Simulation summary

hexagonal La2O3, Br atom occupying an O lattice site, substitutional site 1a, first coordination shell 6 × La and 6 × O, average site-to-neighbour distance 2.94 Å | DD-RSH-CAM (remark: this charge state isn't settled) | dNN(Br–La) at q = -1 2.94 Å | off-centre displacement of the Br atom at charge -1 0.00 Å